Calculations on the elementary step HCOOH* → HCOO* + H* on C2H5-covered Ru(0001) with 4.9 preadsorbed C2H5 per nm² (1.02 nm² surface supercell) with harmonic transition-state theory on r²SCAN+rVV10//rev-vdW-DF2 (remark: the same calculation in rev-vdW-DF2 missed its lab check on clean surfaces' barriers; the layer has a lower arrangement that the search missed; the search may have missed a lower arrangement of the layer; any barrier to entering the layer is left out) yield a log10 of the probability of reaction per impinging gas molecule at 300 °C, provided the layer does not block it of 0.0.
With r²SCAN ΔSCF on r²SCAN+rVV10 geometries, we obtain for a surface Si atom (bonded to 3 N and H; 0.3 Å below the adsorbate-free surface's top heavy atom) beside intact adsorbed GeH4 on bare β-Si3N4(0001) (coverage 0.67 per nm²) (remark: its lab check passed, but had no case like this; the surface is metastable, as it has a lower form; at best metastable, as a reacted form is lower) a Si 2p3/2 binding energy (referenced to the vacuum level of the adsorbate-free surface, calibrated to one measured line) of 106.87 eV, a Si 2p3/2 relative binding energy (substrate line set to zero) of 0.07 eV, an initial-state component of the Si 2p3/2 binding energy shift with respect to the substrate line of 0.17 eV and a final-state contribution to the Si 2p3/2 core-level shift relative to the substrate peak of -0.10 eV.